Calculated properties

r²SCAN+rVV10 predicts that a freestanding (101)-oriented tetragonal ZrO₂ (P42/nmc) thin film with a thickness of 6 cation layers (bare surfaces, dopants in the topmost cation plane, 1 La_Zr and 1 F_O per 45 Å² cell, indexing cell 3.6 × 3.6 × 5.2 Å) (remark: not checked against measurements) has a shortest distance from La to F of 3.65 Å and a mean change in the bond vectors far from the dopants of 0.01 Å.